First-principles data

| crystal | space group | theory | heat of formation [eV atom⁻¹] |
|---|---|---|---|
| MgGeTeO6 | R3 | HSE06 | -1.62 |